Co5Te6 (space group R-3), (10-11) surface, 5.4 Å film / DFT-r2SCAN / ⟨dNN⟩ 2.475 Å / film thickness measured between the outermost atomic centers 4.106 Å / min. internuclear distance 2.453 Å
Au8Ag3, slab cut parallel to the (100) plane, about 13 Å thick ({510} on the underlying cubic axes), with Hg for the outermost Au / DFT-PBEsol / ⟨dNN⟩ 2.842 Å / height difference Δz between the highest and lowest atoms 12.84 Å / substituent–host NN distance in the slab 2.865 Å
Hf2ZrC2N (space group P-3m1), (10-10) slab, 5.6 Å film / DFT-r2SCAN / ⟨dNN⟩ 2.086 Å / film thickness measured between the outermost atomic centers 4.323 Å / min. internuclear distance 2.052 Å
SrI2 (space group Pbca), (010) surface, 22.7 Å film / DFT-HSE06 / ⟨dNN⟩ 3.300 Å / film thickness measured between the outermost atomic centers 22.04 Å / min. internuclear distance 3.205 Å